{"formula": "TaW2MoP4", "sg": "Cm", "case": "+1.6% biaxial strain in the (001) plane, other dimensions held", "xc": "PBEsol", "mean NN distance [angstrom]": 2.468, "shortest bond length from W to its first coordination sphere [angstrom]": 2.448, "longest W–neighbour distance in the first coordination sphere [angstrom]": 2.513}